Simulation summary

crystal; case; theory; remark; result
splitting of surface-bound SiClOC(CH₃)(CHC(CH₃)(O)) into acac* and SiCl* on the Co/Si-terminated (100) facet of CoSi; acac: acetylacetonate; rev-vdW-DF2; the saddle has no imaginary mode on a rigid slab; "length of the breaking O-Si bond in the transition state 2.92 Å; Q_ads^TS (Bader, net) -1.22 e; E_ZPE(TS) − E_ZPE(IS) -0.02 eV"
dissociation of SiCl₂OCH(CH₂N(CH₃)₂)(CH₃)* into dmap* and SiCl₂* on the Si-terminated NiSi₂(111) surface; dmap: 1-dimethylamino-2-propoxide; rev-vdW-DF2; -; "length of the breaking O-Si bond in the transition state 2.23 Å; magnitude of the imaginary frequency at the transition state in the rigid-slab approximation 38 cm⁻¹; Q_ads^TS (Bader, net) -0.67 e; E_ZPE(TS) − E_ZPE(IS) -0.03 eV"
dissociation of Si(CH₃)₃(OC(CH₃)(CHC(CH₃)(O)))* into acac* and Si(CH₃)₃* on the Mo(110) surface; acac: acetylacetonate; rev-vdW-DF2; it probably has a faster way to split; "length of the breaking O-Si bond in the transition state 1.90 Å; magnitude of the imaginary frequency at the transition state in the rigid-slab approximation 113 cm⁻¹; Q_ads^TS (Bader, net) -1.49 e; E_ZPE(TS) − E_ZPE(IS) -0.02 eV"
elementary step *SiH₂OC(CH₃)(CHC(CH₃)(O)) → *acac + *SiH₂ over IrSi(011) (Si-terminated, cell with b < a < c); acac: acetylacetonate; rev-vdW-DF2; the saddle is mainly another motion than the bond's breaking; "length of the breaking O-Si bond in the transition state 1.89 Å; magnitude of the imaginary frequency at the transition state in the rigid-slab approximation 17 cm⁻¹; Q_ads^TS (Bader, net) -0.25 e; E_ZPE(TS) − E_ZPE(IS) -0.06 eV"
reaction SiOC(CH3)(CHC(CH3)(O))* → acac* + Si* on Ni/Si-terminated NiSi(111); acac: acetylacetonate; rev-vdW-DF2; "the surface itself rearranges; the barrier may be too low, as DFT didn't follow the whole path"; "length of the breaking O-Si bond in the transition state 2.25 Å; magnitude of the imaginary frequency at the transition state in the rigid-slab approximation 63 cm⁻¹; Q_ads^TS (Bader, net) -1.74 e; E_ZPE(TS) − E_ZPE(IS) -0.04 eV"
splitting of SiHOCH₃* into CH₃O* and SiH* on the NbSi₂(101̄2) surface with silicon as the outermost layer; -; rev-vdW-DF2; -; "length of the breaking O-Si bond in the transition state 2.27 Å; magnitude of the imaginary frequency at the transition state in the rigid-slab approximation 100 cm⁻¹; Q_ads^TS (Bader, net) -0.78 e; E_ZPE(TS) − E_ZPE(IS) -0.02 eV"
splitting of surface-bound SiH₃OC(CH₃)(CHC(CH₃)(O)) into acac* and SiH₃* on the Co/Si-terminated (110) facet of CoSi₂; acac: acetylacetonate; rev-vdW-DF2; it probably has a faster way to split; "length of the breaking O-Si bond in the transition state 1.98 Å; magnitude of the imaginary frequency at the transition state in the rigid-slab approximation 285 cm⁻¹; Q_ads^TS (Bader, net) -1.99 e; E_ZPE(TS) − E_ZPE(IS) -0.07 eV"
dissociation of Si(CH₃)₂(OC(CH₃)(CHC(CH₃)(O)))* into acac* and Si(CH₃)₂* on the Ir(111) surface; acac: acetylacetonate; rev-vdW-DF2; -; "length of the breaking O-Si bond in the transition state 2.49 Å; magnitude of the imaginary frequency at the transition state in the rigid-slab approximation 140 cm⁻¹; Q_ads^TS (Bader, net) 0.14 e; E_ZPE(TS) − E_ZPE(IS) -0.05 eV"